First-principles data

compound, symmetry, functional, shear modulus [GPa], Young's modulus [GPa]
monoclinic Ni7Si3, C2/m, DFT-r2SCAN, 77, 206
rhombohedral CaCdTi2O6, R3, DFT-r2SCAN, 63, 167
cubic V6AuAl, Pm-3, DFT-r2SCAN, 77, 196
Zr5N6, P63/mcm, DFT-r2SCAN, 117, 296